[SCAN] In2Ga3SbAs4 in R3m (remark: doubtful: it includes the strain energy of another functional's geometry): enthalpy of formation = -0.25 eV/atom
[PBEsol] La3Ti2FeO9 in P4/mmm: enthalpy of formation = -3.04 eV/atom
[PBEsol] LaScO3 in I4/mcm (remark: doubtful: it includes the strain energy of another functional's geometry): enthalpy of formation = -3.69 eV/atom
[TPSS] CdYRbN2 in P-4m2 (remark: doubtful: it includes the strain energy of another functional's geometry): enthalpy of formation = -0.33 eV/atom
[MACE-MPA-0 (machine-learned potential)] Pt3Mo2 in P-3m1: enthalpy of formation = 0.07 eV/atom
[LDA] BiSbSe3 in Cm (remark: doubtful: it includes the strain energy of another functional's geometry): enthalpy of formation = -0.29 eV/atom
[PBE+D3(BJ)] ordered In0.5Al0.5Sb in P3m1: enthalpy of formation = -0.05 eV/atom
[WC] magnesium germanium nitride in R3m: enthalpy of formation = -0.57 eV/atom
[PBE] InSc2N3 in C2/m: enthalpy of formation = -1.14 eV/atom
[rSCAN] NbTaO5 in P1, P1 order with 67% unlike pairs (remark: doubtful: it includes the strain energy of another functional's geometry): enthalpy of formation = -2.93 eV/atom
[SevenNet-0+D3(BJ) (machine-learned potential)] AlSc5N6 in C2/m: enthalpy of formation = -1.97 eV/atom
[optB88-vdW] ordered Hf0.5Ti0.5Si2 in F222 (remark: doubtful: it includes the strain energy of another functional's geometry): enthalpy of formation = -0.39 eV/atom
[PBEsol] Li5Cl4Br in I4/mmm: enthalpy of formation = -1.84 eV/atom
[PBEsol] Pt6GeSb in I4mm (remark: doubtful: it includes the strain energy of another functional's geometry): enthalpy of formation = -0.18 eV/atom
[PBE] Ga2Cu in Fm-3m: enthalpy of formation = -0.03 eV/atom
[LDA] Cd2SnSe3 in I4/mmm: enthalpy of formation = -0.45 eV/atom